{"formula": "4H-SiC", "case": "substitutional Ca impurity at the Si site (CaSi), 4H polytype, charge +1, spin 3/2, on the quasi-cubic site of Si, about Cs symmetry, nucleus: C with 3 Si at 1.85 to 1.86 Å and 1 Ca at 2.25 Å, with the most spin, mean of 2 alike", "xc": "r2SCAN on HSE06 geometries", "remark": "a state with opposed spins is lower; the ground state is unsure", "integrated spin magnetization in the atom's Voronoi volume [electrons]": 0.565}
{"formula": "sinoite (Si2N2O)", "case": "substitutional vanadium impurity at the Si site, charge -1, spin 1, about C1 symmetry, nucleus: Si with 1 O at 1.63 Å and 3 N at 1.68 to 1.74 Å, 3.06 Å from the atom with the most spin", "xc": "r2SCAN on HSE06 geometries", "integrated spin magnetization in the atom's Voronoi volume [electrons]": 0.008}
{"formula": "α-Al2O3", "case": "substitutional Mn impurity at the Al site (MnAl), charge +1, spin 3/2, about C3 symmetry, nucleus: Mn with 6 O at 1.87 to 1.92 Å, part of the defect and with the most spin", "xc": "DD-PBE0 on HSE06 geometries", "integrated spin magnetization in the atom's Voronoi volume [electrons]": 2.994}
{"formula": "Si", "case": "Co-Zn pair (Co_{i}–Zn_{Si}), charge 0, spin 1/2, about Cs symmetry, nucleus: Co with 1 Zn at 2.40 Å and 9 Si at 2.46 to 2.84 Å, part of the defect and with the most spin", "xc": "PBEsol on HSE06 geometries", "remark": "the ground state is unsure; may be spin-contaminated", "integrated spin magnetization in the atom's Voronoi volume [electrons]": 0.930}
{"formula": "rutile (TiO2)", "case": "substitutional Ag impurity at the Ti site (AgTi), charge 0, spin 1/2, about D2h symmetry, nucleus: Ag with 6 O at 2.00 to 2.09 Å, part of the defect and with the most spin", "xc": "PBEsol on HSE06 geometries", "remark": "this charge is never the stable one", "integrated spin magnetization in the atom's Voronoi volume [electrons]": 0.338}
{"formula": "monoclinic ZrO2", "sg": "P21/c", "case": "Hf on Zr's site next to La on Zr's site, charge 0, spin 1/2, about C1 symmetry, nucleus: La with 7 O at 2.25 to 2.45 Å, part of the defect, 2.38 Å from the atom with the most spin", "xc": "PBEsol on HSE06 geometries", "remark": "a lower, rearranged state exists", "integrated spin magnetization in the atom's Voronoi volume [electrons]": 0.025}
{"formula": "zinc-blende GaAs", "sg": "F-43m", "case": "Mn on Ga's site, charge 0, spin 2, about C3v symmetry, nucleus: Ga with 4 As at 2.44 to 2.46 Å, 4.01 Å from the atom with the most spin, mean of 3 alike", "xc": "DD-PBE0 on HSE06 geometries", "integrated spin magnetization in the atom's Voronoi volume [electrons]": 0.009}
{"formula": "Ge", "case": "Mo at a substitutional site (MoGe), at the measured lattice, charge 0, spin 1, about Td symmetry, nucleus: Ge with 4 Ge at 2.45 Å, 4.03 Å from the atom with the most spin, mean of 12 alike", "xc": "HSE", "integrated spin magnetization in the atom's Voronoi volume [electrons]": 0.010, "integrated s spin density inside the atomic PAW sphere [electrons]": 0.003, "atomic p spin population ρp (PAW sphere) [electrons]": 0.005, "atomic d spin population ρd (PAW sphere) [electrons]": -0.001}
{"formula": "monoclinic HfO2", "case": "Tc on Hf's site, charge -1, spin 1, about C1 symmetry, nucleus: Hf with 7 O at 2.04 to 2.24 Å, 3.15 Å from the atom with the most spin", "xc": "PBEsol on HSE06 geometries", "integrated spin magnetization in the atom's Voronoi volume [electrons]": 0.003}
{"formula": "HfSiO4", "sg": "I41/amd, No. 141", "case": "H-Si pair (H_{i}–Si_{Hf}), charge +2, spin 1/2, about C1 symmetry, nucleus: Si with 4 O at 1.58 to 1.67 Å, 1.67 Å from the atom with the most spin", "xc": "HSE", "integrated spin magnetization in the atom's Voronoi volume [electrons]": -0.012, "integrated s spin density inside the atomic PAW sphere [electrons]": -0.003, "atomic p spin population ρp (PAW sphere) [electrons]": -0.009, "atomic d spin population ρd (PAW sphere) [electrons]": -0.003}
{"formula": "zinc-blende InP", "sg": "F-43m", "case": "S on P's site next to a vacancy of P, charge +1, spin 1/2, about C1 symmetry, nucleus: In with 3 P at 2.56 to 2.60 Å and 1 In at 3.22 Å, with the most spin", "xc": "DD-PBE0 on HSE06 geometries", "remark": "this charge is never the stable one", "integrated spin magnetization in the atom's Voronoi volume [electrons]": 0.253}
{"formula": "GaP", "case": "Te-O pair (TeP–OP), charge +1, spin 1/2, about C1 symmetry, nucleus: Te with 4 Ga at 2.63 to 2.67 Å, part of the defect, 4.43 Å from the atom with the most spin", "xc": "DD-PBE0 on HSE06 geometries", "remark": "this charge is never the stable one", "integrated spin magnetization in the atom's Voronoi volume [electrons]": 0.011}
{"formula": "cubic Y2O3", "case": "Zr-Zr pair (ZrY–ZrY), charge -1, spin 1/2, on the Y site with 6 O at a mean 2.28 Å and the Y site with 6 O at a mean 2.28 Å, about C1 symmetry, nucleus: Zr with 6 O at 2.16 to 2.26 Å, part of the defect and with the most spin", "xc": "DD-PBE0 on HSE06 geometries", "integrated spin magnetization in the atom's Voronoi volume [electrons]": 0.457}
{"formula": "α-quartz SiO2", "sg": "P3221", "case": "Hf on Si's site next to interstitial Na, charge 0, spin 1/2, about C1 symmetry, nucleus: Si with 4 O at 1.58 to 1.64 Å, 3.52 Å from the atom with the most spin", "xc": "r2SCAN on HSE06 geometries", "remark": "this charge is never the stable one", "integrated spin magnetization in the atom's Voronoi volume [electrons]": 0.005}
{"formula": "zinc-blende Si0.5Ge0.5", "case": "substitutional Ni impurity at the Si site (NiSi), an ordered alloy, charge -1, spin 1/2, about Cs symmetry, nucleus: Ge with 4 Si at 2.40 Å, 6.1 Å from the atom with the most spin, mean of 2 alike", "xc": "PBEsol on HSE06 geometries", "remark": "not the lowest state that a search found; not HSE06's ground state", "integrated spin magnetization in the atom's Voronoi volume [electrons]": 0.025}
{"formula": "β-Ga2O3", "case": "In-Fe pair (InGa–FeGa), charge 0, spin 5/2, on the Ga site with 6 O at a mean 2.00 Å and the Ga site with 6 O at a mean 2.00 Å, about C1 symmetry, nucleus: Fe with 6 O at 1.94 to 2.12 Å, part of the defect and with the most spin", "xc": "HSE", "integrated spin magnetization in the atom's Voronoi volume [electrons]": 4.306, "integrated s spin density inside the atomic PAW sphere [electrons]": 0.012, "atomic p spin population ρp (PAW sphere) [electrons]": 0.021, "atomic d spin population ρd (PAW sphere) [electrons]": 4.236}
{"formula": "AlN", "case": "substitutional Ni impurity at the Al site (NiAl), charge +1, spin 1, about C3v symmetry, nucleus: Ni with 4 N at 1.89 to 1.93 Å, part of the defect and with the most spin", "xc": "r2SCAN on HSE06 geometries", "remark": "may be spin-contaminated", "integrated spin magnetization in the atom's Voronoi volume [electrons]": 1.395}
{"formula": "C", "sg": "Fd-3m, No. 227", "case": "Be-B pair (BeC–BC), charge 0, spin 1/2, about Cs symmetry, nucleus: C with 4 C at 1.52 to 1.56 Å, 1.52 Å from the atom with the most spin", "xc": "r2SCAN on HSE06 geometries", "remark": "probably depends on the cell's size", "integrated spin magnetization in the atom's Voronoi volume [electrons]": 0.010}
{"formula": "ordered Hf0.5Zr0.5O2", "sg": "Pc, No. 7", "case": "N-La pair (NO–LaHf), polar orthorhombic phase, Hf and Zr in alternate (001) planes, charge +1, spin 1/2, on the O site with 2 Hf and 2 Zr at a mean 2.19 Å, about C1 symmetry, nucleus: La with 7 O at 2.27 to 2.77 Å and 1 N at 2.64 Å, part of the defect, 2.64 Å from the atom with the most spin", "xc": "PBEsol on HSE06 geometries", "remark": "this charge is never the stable one", "integrated spin magnetization in the atom's Voronoi volume [electrons]": 0.005}
{"formula": "ZrSiO4", "sg": "I41/amd, No. 141", "case": "substitutional La impurity at the Zr site (LaZr), charge 0, spin 1/2, about C1 symmetry, nucleus: La with 8 O at 2.32 to 2.48 Å, part of the defect, 4.87 Å from the atom with the most spin", "xc": "PBEsol on HSE06 geometries", "remark": "the defect's images may have set the spin's place", "integrated spin magnetization in the atom's Voronoi volume [electrons]": 0.007}
{"formula": "rutile SnO2", "case": "Zn-N pair (ZnSn–NO), charge +2, spin 1/2, about C1 symmetry, nucleus: Sn with 6 O at 1.99 to 2.26 Å, 3.17 Å from the atom with the most spin", "xc": "r2SCAN on HSE06 geometries", "integrated spin magnetization in the atom's Voronoi volume [electrons]": 0.012}